Calculated properties

crystal & space group & system & method & remark & surface energy [J/m2] & lab value \\
\hline
V2MoO6 & P42/mnm, no. 136 & (001) surface, 16.5 Å thick layer & PBEsol+U & doubtful: it includes the strain energy of another functional's geometry & -0.7 & - \\
Pt4Ag & R-3m & (10-11) surface, 4.8 Å film & HSE06 & doubtful: it includes the strain energy of another functional's geometry & 1.7 & - \\
Mg3N2 & R-3c & (11-20) surface, 10.8 Å film & r2SCAN & - & 1.7 & - \\
Cu7Zn2Ga2 & Imm2, no. 44 & (010) surface, 10.8 Å thick layer & MACE-MPA-0 (machine-learned potential) & - & 1.1 & - \\
Ca3PdZn8 & C2/m, no. 12 & (100) surface, 13.1 Å thick layer & PBEsol & - & 0.9 & - \\
CsY2TlSe4 & P-6m2, no. 187 & (11-20) surface, 6.2 Å thick layer & optPBE-vdW & doubtful: it includes the strain energy of another functional's geometry & 0.7 & - \\
PrPdGa & Pnma & (010) surface, 4.5 Å film & SevenNet-l3i5 (machine-learned potential) & - & 0.8 & - \\
Y2LuScO6 & P21/c & (001) surface, 8.6 Å film & r2SCAN+D3(BJ)-ATM & - & 1.6 & - \\
Ga5P3As2 & Imm2, no. 44 & (100) surface, 5.9 Å thick layer & MACE-MPA-0+D3(BJ) (machine-learned potential) & - & 0.9 & - \\
B-Ta2O5 & - & (001) surface, 10.7 Å thick layer & HSE06 & - & 1.6 & - \\
LuPb2 & I4/mmm, no. 139 & (110) surface, 10.9 Å thick layer & SevenNet-0 (machine-learned potential) & - & 0.3 & - \\
Pb2SnS3 & Pmmn, no. 59 & (010) surface, 12.4 Å thick layer & PBEsol & - & 0.3 & - \\
LaPtGa3 & I4mm, no. 107 & (100) surface, 4.3 Å thick layer & PBEsol & - & 1.3 & - \\
beta-B2O3 & Cmc21 & (010) surface, 4.6 Å film & PBEsol & - & 0.7 & B2O3 (phase not stated): mean surface energy 0.096 J/m² (solid) \\
LaFeSi2 & R-3m, no. 166 & (11-20) surface, 5.9 Å thick layer & MACE-MPA-0 (machine-learned potential) & - & 1.3 & - \\
Ru2RhPt & P4mm, no. 99 & (110) surface, 7.6 Å thick layer & r2SCAN & - & 2.8 & - \\
MnTiVS4 & Cm & (010) surface, 6.5 Å film & r2SCAN & doubtful & 0.6 & - \\
Cs2TcBr4I2 & I4/mmm, no. 139 & (100) surface, 7.8 Å thick layer & rev-vdW-DF2 & doubtful: it includes the strain energy of another functional's geometry & 0.2 & - \\
BaIrGaO6 & P312 & (11-20) surface, 7.8 Å film & HSE06 & doubtful: it includes the strain energy of another functional's geometry & 0.5 & - \\
Hf6PtTe2 & P-62m, no. 189 & (10-10) surface, 13.2 Å thick layer & PBEsol & - & 1.4 & - \\
PdCu2Sn2 & P-6m2, no. 187 & (11-20) surface, 6.6 Å thick layer & optB88-vdW & doubtful: it includes the strain energy of another functional's geometry & 0.9 & - \\
HgS & Pmmn, no. 59 & (100) surface, 8.4 Å thick layer & PBEsol & - & 0.2 & - \\
ScAlO3 perovskite & Pnma, no. 62 & (100) surface, 7.8 Å thick layer & HISS & doubtful: it includes the strain energy of another functional's geometry & 1.9 & - \\
ScPd4Ga2Al & R-3m, no. 166 & (10-10) surface, 6.3 Å thick layer & HSE12 & doubtful: it includes the strain energy of another functional's geometry & 1.4 & - \\